Simulation summary

When trigonal indium telluride (InTe2) [P-3m1] (-0.5% (10-10) biaxial strain) is calculated with DFT (r2SCAN), the DOS within ~0.2 eV of E_F is 0.559 states/eV per atom, the mean Fermi velocity ⟨v_F⟩ is 7.403 10⁵ m/s, the strain energy per atom is 0.349 meV/atom and the mean in-plane stress (negative in compression) is -0.360 GPa. We ran DFT (r2SCAN) on trigonal rubidium molybdenum fluoride (Rb2MoF6) [P-3m1] (cell parameters taken from Cs2MoF6) (remark: doubtful: the cells may be in different spin or electronic states, so their differences needn't come from the stated change) and found that its DOS within ~0.2 eV of E_F is 0.904 states/eV per atom, its DOS spin polarization near E_F is 100 % and its largest local magnetic moment (spin contribution) is 1.742 μB. When orthorhombic intermetallic CoFe2Ni5 [Cmmm] is calculated with DFT (r2SCAN), the DOS within ~0.2 eV of E_F is 0.503 states/eV per atom, the DOS spin polarization near E_F is -51.15 % and the largest local magnetic moment (spin contribution) is 3.196 μB. When orthorhombic intermetallic Pt3Cu5 [Cmmm] is calculated with HISS, the DOS within ~0.2 eV of E_F is 0.323 states/eV per atom. We ran TM on cubic intermetallic Mn3Pb [Pm-3m] (remark: not the ground state) and found that its DOS within ~0.2 eV of E_F is 0.826 states/eV per atom, its mean Fermi velocity ⟨v_F⟩ is 2.018 10⁵ m/s, its DOS spin polarization near E_F is -54.77 % and its largest local magnetic moment (spin contribution) is 3.092 μB. We ran vdW-DF-cx on In2Si [Fm-3m] (remark: doubtful) and found that its DOS within ~0.2 eV of E_F is 0.206 states/eV per atom. We ran DFT (r2SCAN) on orthorhombic intermetallic FePt3Ni4 [Immm] and found that its DOS within ~0.2 eV of E_F is 0.821 states/eV per atom, its DOS spin polarization near E_F is -72.78 % and its largest local magnetic moment (spin contribution) is 3.364 μB. When tetragonal cerium cobalt nickel phosphide (CeCoNiP2) [P4/nmm] is calculated with DFT (r2SCAN), the DOS within ~0.2 eV of E_F is 0.507 states/eV per atom. When 2H-TaS2 (+1.2% uniaxial strain parallel to [1-100]) is calculated with rVV10, the DOS within ~0.2 eV of E_F is 0.838 states/eV per atom, the strain energy per atom is 1.538 meV/atom and the uniaxial stress (tension positive) is 1.958 GPa. When hexagonal lanthanum cobalt copper germanide (La2CoCuGe2) [P-6m2] is calculated with DFT-PBEsol, the DOS within ~0.2 eV of E_F is 0.919 states/eV per atom. We ran DFT-PBEsol on orthorhombic K2Sc2O2TeS [Pmm2] (cell parameters taken from K2Ga2O2TeS) and found that its DOS within ~0.2 eV of E_F is 0.236 states/eV per atom. When CoPtNi2Si4 [I4mm] (+2.4% biaxial strain in the (001) plane) is calculated with DFT (r2SCAN), the DOS within ~0.2 eV of E_F is 0.309 states/eV per atom, the strain energy per atom is 12.47 meV/atom and the mean in-plane stress (negative in compression) is 6.466 GPa.